{"formula": "titanium-doped ZrO2 in the polar Pca2_1 phase, Ti on 6.25% of cation sites", "case": "(111)-oriented film at -2% biaxial strain, single Zr30Ti2O64 special quasirandom structure", "xc": "r2SCAN+rVV10", "ρ [g/cm^3]": 6.104, "effective frequency of the polar lattice vibrations [cm-1]": 313}
{"formula": "polar o-ZrO2 co-doped on the cation sublattice with Sr (3.12%) and Mo (3.12%)", "case": "zero stress, one Zr30SrMoO64 special quasirandom structure (SQS)", "xc": "r2SCAN+rVV10", "ρ [g/cm^3]": 5.986, "effective frequency of the polar lattice vibrations [cm-1]": 291}
{"formula": "wurtzite AlN with Sc on 16.7% of the cation sites", "case": "(0001) film at +1% biaxial strain, one quasi-random Al40Sc8N48 cell", "xc": "r2SCAN+rVV10", "ρ [g/cm^3]": 3.303, "effective polar phonon wavenumber perpendicular to c [cm-1]": 631, "effective polar phonon frequency along c [cm-1]": 534}
{"formula": "tetragonal (P42/nmc) ZrO2 co-doped with Y on 6.25% and Sc on 6.25% of the cation sites, with compensating vacancies on 3.12% of the O sites", "case": "zero stress, one Zr28Y2Sc2O62 special quasirandom structure (SQS)", "xc": "r2SCAN+rVV10", "ρ [g/cm^3]": 5.906, "effective frequency of the polar lattice vibrations [cm-1]": 250}
{"formula": "solid Ti(C8H11)Br3 (C8H11 has SMILES Cc1cc[c-](C)c1C)", "case": "molecular solid, P-1, 2 f.u. per primitive cell", "xc": "rev-vdW-DF2", "mass density [g/cm^3]": 2.258, "lowest optical phonon frequency at Γ [cm-1]": 28}
{"formula": "trimolybdenum silicide (Mo3Si)", "sg": "Pm-3n", "case": "randomly placed Mo atoms on Si sites, concentration 48% on the silicon sublattice, 12.0 per 100 sites overall", "xc": "PBEsol", "mass density [g/cm^3]": 9.75, "volume change relative to the perfect crystal with the same number of lattice sites (uncertainty at least 0.5 percentage points) [%]": 4.1}
{"formula": "solid-state SbBr3", "case": "molecular crystal, space group Pnma", "xc": "rev-vdW-DF2", "remark": "the crystal's bond lengths may be wrong, to judge by measurements", "mass density [g/cm^3]": 4.647, "shortest unit-cell edge [Å]": 4.189, "second-shortest cell length [Å]": 9.780, "longest lattice parameter [Å]": 12.611, "lowest optical phonon frequency at Γ [cm-1]": 19}
{"formula": "wurtzite AlN with Lu on 50% of the cation sites", "case": "stress-free, one quasi-random Al24Lu24N48 cell", "xc": "r2SCAN+rVV10", "ρ [g/cm^3]": 7.326, "effective polar phonon wavenumber perpendicular to c [cm-1]": 526, "effective polar phonon frequency along c [cm-1]": 430}
{"formula": "tetragonal ZrO2:Lu,Ta (P42/nmc, 12.5% Lu and 12.5% Ta relative to all cations)", "case": "zero stress, one Zr24Lu4Ta4O64 special quasirandom structure (SQS)", "xc": "r2SCAN+rVV10", "ρ [g/cm^3]": 7.135, "effective frequency of the polar lattice vibrations [cm-1]": 240}
{"formula": "monoclinic HfO2, space group P21/c, with Mg on 6.25% and Ta on 12.5% of cation sites", "case": "zero stress, one Hf26Ta4Mg2O64 special quasirandom structure (SQS)", "xc": "r2SCAN+rVV10", "ρ [g/cm^3]": 9.887, "effective frequency of the polar lattice vibrations [cm-1]": 342}
{"formula": "solid C11H23ClGeN2 (SMILES CC(C)[N]1C(C(C)(C)C)=[N+](C(C)C)[Ge-]1[Cl])", "case": "ordered representation of a disordered molecular crystal, in space group C2/c, primitive cell containing 4 formula units", "xc": "rev-vdW-DF2", "mass density [g/cm^3]": 1.371, "length of the unique-axis lattice vector [Å]": 8.382}
{"formula": "tetragonal ZrO2:Sr,Ta (P42/nmc, 3.12% Sr and 6.25% Ta relative to all cations)", "case": "zero stress, one Zr29Ta2SrO64 special quasirandom structure (SQS)", "xc": "r2SCAN+rVV10", "ρ [g/cm^3]": 6.323, "effective frequency of the polar lattice vibrations [cm-1]": 208}
{"formula": "tetragonal (P42/nmc) Hf0.5Zr0.5O2 co-doped with Al on 3.12% and Y on 3.12% of the cation sites, with compensating vacancies on 1.56% of the O sites", "case": "zero stress, one Hf15Zr15AlYO63 special quasirandom structure (SQS)", "xc": "r2SCAN+rVV10", "remark": "the tetragonal cell is distorted, and is tetragonal only on average", "ρ [g/cm^3]": 8.048, "effective frequency of the polar lattice vibrations [cm-1]": 211}
{"formula": "tetragonal (P42/nmc) ZrO2 with N on 3.12% of the anion sites and F on 3.12% of the anion sites", "case": "σ = 0, Zr32O60N2F2 supercell", "xc": "r2SCAN+rVV10", "ρ [g/cm^3]": 6.062, "effective frequency of the polar lattice vibrations [cm-1]": 195}
{"formula": "tetragonal (P42/nmc) ZrO2 with In on 6.25% of the cation sites and Nb on 6.25% of the cation sites", "case": "stress-free, one quasi-random Zr28In2Nb2O64 cell", "xc": "r2SCAN+rVV10", "ρ [g/cm^3]": 6.148, "effective frequency of the polar lattice vibrations [cm-1]": 185}
{"formula": "NbSi2", "sg": "P6222", "case": "randomly placed Nb atoms on Si sites, 12.2 per 100 lattice sites, or 18% of the Si sites", "xc": "PBEsol", "mass density [g/cm^3]": 6.25, "volume change relative to the perfect crystal with the same number of lattice sites (uncertainty at least 0.5 percentage points) [%]": 6.0}
{"formula": "ruthenium monoaluminide (RuAl)", "sg": "Pm-3m", "case": "randomly placed Ru vacancies, concentration 6% on the ruthenium sublattice, 2.8 per 100 sites overall", "xc": "PBEsol", "mass density [g/cm^3]": 7.73, "volume change relative to the perfect crystal with the same number of lattice sites (uncertainty at least 0.5 percentage points) [%]": -0.4}
{"formula": "monoclinic (P21/c) ZrO2 with N on 3.12% of the anion sites and compensating vacancies on 1.56% of the O sites", "case": "clamped to the polar phase's (001) plane at -2% biaxial strain, in its own lowest orientation, Zr32O61N2 cell", "xc": "r2SCAN+rVV10", "ρ [g/cm^3]": 5.963, "effective frequency of the polar lattice vibrations [cm-1]": 371}
{"formula": "beryllium-doped HfO2 in the polar Pca2_1 phase, Be on 6.25% of cation sites with compensating V_O on 3.12% of O sites", "case": "zero stress, one Hf30Be2O62 special quasirandom structure (SQS)", "xc": "r2SCAN+rVV10", "ρ [g/cm^3]": 9.991, "effective frequency of the polar lattice vibrations [cm-1]": 305}
{"formula": "wurtzite AlN with Sc on 50% of the cation sites, with the dopants confined to every second basal plane", "case": "stress-free, Al24Sc24N48 cell", "xc": "r2SCAN+rVV10", "ρ [g/cm^3]": 3.377, "effective polar phonon wavenumber perpendicular to c [cm-1]": 581, "effective polar phonon frequency along c [cm-1]": 508}
{"formula": "amorphous Ru65C35 (a-Ru65C35)", "case": "from a melt-quench simulation", "xc": "PBEsol", "remark": "some light atoms bonded to each other; not fully relaxed; a learned potential made the glass", "ρ [g/cm^3]": 10.3}
{"formula": "wurtzite-type GaN with scandium substituted on 8.33% of the cation sites", "case": "(0001)-oriented film at -1% biaxial strain, single Ga44Sc4N48 special quasirandom structure", "xc": "r2SCAN+rVV10", "ρ [g/cm^3]": 5.958, "effective polar phonon wavenumber perpendicular to c [cm-1]": 565, "effective polar phonon frequency along c [cm-1]": 532}
{"formula": "calcium disilicide (CaSi2)", "sg": "R-3m", "case": "randomly placed Ca atoms on Si sites, concentration 9% on the silicon sublattice, 6.1 per 100 sites overall", "xc": "PBEsol", "remark": "the lattice partly rebuilt itself on relaxing; a cell changed shape, which a film might not allow", "mass density [g/cm^3]": 2.44, "volume change relative to the perfect crystal with the same number of lattice sites (uncertainty at least 0.5 percentage points) [%]": 4.7}
{"formula": "wurtzite-type Al0.75Sc0.25N with gadolinium substituted on 8.33% of the cation sites", "case": "zero stress, one Al32Sc12Gd4N48 special quasirandom structure (SQS)", "xc": "r2SCAN+rVV10", "ρ [g/cm^3]": 3.965, "effective polar phonon wavenumber perpendicular to c [cm-1]": 588, "effective polar phonon frequency along c [cm-1]": 475}